Calculations on Sc<sub>2</sub>Mg<sub>5</sub>In (space group Amm2, No. 38) with DFT-r2SCAN yield a Sc 3d contribution to N(E<sub>F</sub>) in states per eV per Sc atom of 1.44, an In 5s contribution to N(E<sub>F</sub>) in states per eV per In atom of 0.011 and an In 5p contribution to N(E<sub>F</sub>) in states per eV per In atom of 0.28.
Calculations on Ca<sub>5</sub>Cu<sub>3</sub> (space group I4/mcm, No. 140) with DFT-r2SCAN yield a Ca 3d contribution to N(E<sub>F</sub>) in states per eV per Ca atom of 0.49 and a Cu 3d contribution to N(E<sub>F</sub>) in states per eV per Cu atom of 0.050.